Simulation summary

At the PBEsol level, K2PbCuCl6 in Fm-3m (at 0.5 GPa) shows a V/N of 26.4 Å³/atom.